Computed values

Within LDA, Zn2PBr [R3m] (remark: without LO-TO splitting) is found to have a highest Γ-point phonon frequency of 362 cm-1.
B4Sb2AsP [P-42m] was studied in PET-MAD-S 1.6 (machine-learned potential), where its C44 equals 127.3 GPa, its VRH Poisson's ratio equals 0.173, its calculated Vickers hardness (empirical relation) equals 15.94 GPa, its aggregate compressional wave velocity V_P equals 7.049 km/s, its isotropic aggregate V_S equals 4.433 km/s and its θ_D^el equals 586.8 K.
Within HSE06@PBE, KMgCO3F [P-6m2] is found to have a calculated band-gap energy of 5.5 eV.
Within GGA-PBE, RuCu [C2/m] is found to have a volume per atom of 13 Å3/atom.
Pb2CdI6 [P3m1] was studied in PBE+D3(BJ), where its conduction-band effective mass equals 0.60 m₀.
W3Se4Te2 [P3m1] (on the lattice of Pt3Se4Te2) was studied in LAK (remark: doubtful), where its electronic density of states near the Fermi level (within about 0.2 eV) equals 0.635 states/eV per atom.
ordered Sn0.125Si0.875 [P-43m] (+1.5% uniaxial strain along [110]) was studied in GGA-PBEsol, where its volume per atom equals 22 Å3/atom.
Within GGA-PBE, CaPd2P2 [I4/mmm] is found to have a volume per atom of 17 Å3/atom.